DFT results

1. hydrogenated amorphous SiCN with 39 atomic percent hydrogen (simulated as Si₃₆N₂₂C₂₈H₅₄), reaction Si-CH3 + H2S → Si-SH + CH4 of one molecule with one Si-CH3 bond, attack on Si bonded to 1 N and 3 C, cleaving one 1.87 Å bond to C that carries 3 H and 1 Si, at 111°, 111° and 112° to that bond, site chosen for low TS energy: rev-vdW-DF2 on r2SCAN+rVV10 geometries (remark: the same calculation in r2SCAN+rVV10 missed its lab check on reaction energies; the glass is a bond-switching model) ΔEr (free gas + empty glass → reacted glass + free gaseous byproduct, < 0 if favorable) -0.86 eV
2. a-SiO₂ slab with 4.1 surface OH per nm², reaction iPrOH → OiPr* + H* (by O-H scission, opening one of the surface's Si-O bonds; iPrOH = isopropanol), slab cell with a surface area of 1.45 nm²: ωB97M-V//r2SCAN+rVV10 (remark: not checked against measurements; one patch of a glass that a learned potential made; the slab has a lower form) reaction energy with the products still adsorbed, referenced to the separated reactants -0.86 eV
3. the reaction cyclo[CCH(O)CH2CH2CCHCH2CH2]* + O* → cyclo[CCH(O)CH2CH2CCHCH2CH]* + OH* on Rh(211): RPBE//rev-vdW-DF2 (remark: not checked against measurements) reaction energy for separately adsorbed reactants and products -0.61 eV
4. bare tungsten(110), reaction [S]* + HfCp(OMe)3 → OMe* + [S]Hf(C5H5)(OMe)2 (HfCp(OMe)3 = (cyclopentadienyl)trimethoxohafnium) at a full inhibitor layer of butanethiol (bound by BuSH → C4H9* + S* + ½ H2; 2.7 per nm²), slab cell with a surface area of 1.48 nm²: rev-vdW-DF2//r2SCAN+rVV10 (remark: not checked against measurements) reaction energy from the separated reactants to the separated products 4.15 eV
5. the reaction CH3C(CH)OH* → CH3C(CH)O* + H* on Si-terminated MnP-type RhSi(011) (axes b < a < c): rev-vdW-DF2 (remark: not checked against measurements) reaction energy for separately adsorbed reactants and products -0.85 eV
6. bond scission in Mo(NH)(PF₃)₂* to give Mo(PF₃)₂* and NH* on a β-Mo₂N(001) slab terminated by Mo and N atoms: optB88-vdW//rev-vdW-DF2 (remark: this method puts whole depositions too far uphill) reaction energy for separately adsorbed reactants and products -0.07 eV
7. COH(ads) → CO(ads) + H(ads) on Si-terminated NbSi₂(101̄2): RPBE//rev-vdW-DF2 (remark: not checked against measurements) reaction energy for separately adsorbed reactants and products -1.05 eV
8. reaction Al(CH3CH(CH2)CH3)2(CH2CHCH2)* → Al(CH3CH(CH2)CH3)2* + CH2CHCH2* on Al/Ni-terminated NiAl(110): r2SCAN+rVV10//rev-vdW-DF2 (remark: this method puts whole depositions too far uphill) reaction energy for separately adsorbed reactants and products -0.26 eV
9. splitting of CH₃CHCHN(CH₃)CH₃* into N(CH₃)₂* + CH₃CHCH* on the mixed nickel/silicon-terminated NiSi(111) surface: RPBE//rev-vdW-DF2 (remark: not checked against measurements) reaction energy for separately adsorbed reactants and products -1.26 eV
10. the reaction PF3* → PF2* + F* on Al/Rh-terminated RhAl(110): RPBE//rev-vdW-DF2 (remark: not checked against measurements) reaction energy for separately adsorbed reactants and products -0.15 eV
11. the reaction Zn(C2H5)* + MoF6* → Zn(C2H5)F* + MoF5* on Mo(110): r2SCAN+rVV10//rev-vdW-DF2 (remark: this method puts whole depositions too far uphill; an adsorbed state has a lower form, perhaps behind a barrier) reaction energy for separately adsorbed reactants and products -1.53 eV
12. breakup of surface-bound HCN into an adsorbed CN fragment and one hydrogen adatom on the scandium/silicon-terminated (010) face of ScSi (c the shortest axis, b the longest): optB88-vdW//rev-vdW-DF2 (remark: not checked against measurements; the program warned about an electronic state) reaction energy for separately adsorbed reactants and products -0.64 eV